First-principles data

Within DFT-HSE06, a neutral Pd vacancy in Ta3Pd2 in I4/mmm (25-atom cell, Pd-rich) (remark: doubtful: it includes the strain energy of another functional's geometry) is found to have a defect formation energy of 2.61 eV.
Within DFT (LDA), substitutional I on the Se site in Sc5CSe4 in I4/m, No. 87 (1 in 12) is found to have a density of states within about 0.4 eV of the Fermi level of 0.513 states/eV per atom.
Substitutional Si on the Al site (site 1 of 2) in ordered Hf0.5Zr0.5PdCuAl in P-4m2, No. 115 (1 in 8) was studied in DFT-r2SCAN, where its substitution energy equals 0.54 eV.
Within DFT-r2SCAN, CrRu2 in Pnma, No. 62 is found to have a volume of 13.0 Å³ per atom.